DFT results

Cu₅AgP (P4/mmm) | LDA | mean atomic volume: 12.5 Å^3/atom
WRu4NiAl2 (R-3m), -2.4% biaxial strain in the (10-10) plane | PET-OMAD-S (machine-learned potential) | mean atomic volume: 12.9 Å^3/atom
AuSbTe₂ (Cmmm) | vdW-DF3-opt1 | mean atomic volume: 26.8 Å^3/atom
Ta₂WGe₂ (P4/mbm), ε_biax = +3% in the (001) plane | LDA | mean atomic volume: 15.9 Å^3/atom